{"formula": "GaCaRbTe3", "sg": "Cmcm, orthorhombic", "xc": "r²SCAN+rVV10", "energy above hull (E_hull) [meV atom⁻¹]": 34, "cohesive energy [eV/atom]": 3.44, "mass per unit volume [g/cm^3]": 4.54, "formation energy per atom including spin-orbit coupling [eV/atom]": -1.168}
{"formula": "HfAgNaF6", "sg": "P-31c, trigonal", "xc": "r2SCAN meta-GGA", "volume per atom [Å^3/atom]": 15.4}
{"formula": "Au6CuSb", "sg": "P4/mmm, tetragonal", "xc": "r2SCAN meta-GGA", "⟨q_Bader⟩(Cu) [e]": 0.45, "⟨q_Bader⟩(Au) [e]": -0.17, "⟨q_Bader⟩(Sb) [e]": 0.56}
{"formula": "ordered VBr0.5Cl1.5", "sg": "C2/m, monoclinic", "xc": "r²SCAN+U+rVV10", "in-plane effective electron mass m*_e,∥ [m0]": 2.1, "electron effective mass for density of states calculations [m0]": 9.2, "effective density of states at the conduction band edge at 300 K [cm⁻³]": 7.1e+20, "separation between the lowest conduction band and the next one of the same spin [eV]": 0.02, "m_h [m0]": 6.1, "effective hole mass in the layer plane [m0]": 4.1}